crystal  symmetry  system  method  remark  ω_max(Γ) [1/cm]
PdAuAg2  Pmm2, no. 25  -  PET-MAD-S 1.6 (machine-learned potential)  without LO-TO splitting  173
WC-type NbN  P-6m2, no. 187  -2.4% equibiaxial strain in (10-10)  DFT (r2SCAN)  without LO-TO splitting  589